Computed values

Ag2GaBTe3Se (space group P1) by optB88-vdW (remark: doubtful: it includes the strain energy of another functional's geometry) => Ag$_{2}$GaBSe$_{4}$–Ag$_{2}$GaBTe$_{4}$ mixing energy (I$\bar{4}$ endmembers as reference) 6.673 meV/atom